Computed values

1. bare Cu(111) surface, surface Cu atom (bonded to 9 Cu, and to N of the adsorbate; 0.3 Å above the adsorbate-free surface's top heavy atom; Cu-Cu 2.53 to 2.67 Å, Cu-adsorbate N 2.10 Å; one of 2 alike) beside intact adsorbed W(NtBu)2(NMe2)2, adsorbed at an areal density of 0.67/nm²: PBEsol ΔSCF on r²SCAN+rVV10 geometries (remark: its lab check passed, but had no case like this) EB(Cu 2p3/2) (EF = 0, calibrated to one experimental line) 932.70 eV, Cu 2p3/2 binding energy shift relative to the substrate peak -0.11 eV